SbTeY2 in C2/m, no. 12
functional: OFR2
cell volume per atom: 29 Å^3/atom

AlLaNiPt in R3m, no. 160
functional: HISS+SOC
cell volume per atom: 20 Å^3/atom

As2In4NP in R3m, no. 160, uniaxially strained by -1% along [1-100]
functional: GFN1-xTB (tight binding)
cell volume per atom: 24 Å^3/atom

Au2Pd3Zr in Cmmm, no. 65, (001) plane strained biaxially by -2%
functional: EAM (force field)
cell volume per atom: 17 Å^3/atom

ordered Ta2.5Nb0.5Si2 in P4/m, no. 83
functional: DFT-HSE06
cell volume per atom: 16 Å^3/atom

ordered Sc0.25Al0.75N in Amm2, no. 38, at p = 2 GPa
functional: DFT-PBEsol
cell volume per atom: 11 Å^3/atom

Cl4Na2Zn in Cmmm, no. 65
functional: r2SCAN+D3(BJ)
cell volume per atom: 23 Å^3/atom

AgCdCuS3SeSn in P1, no. 1, (010) plane strained biaxially by -3%
functional: DFT-r2SCAN
cell volume per atom: 23 Å^3/atom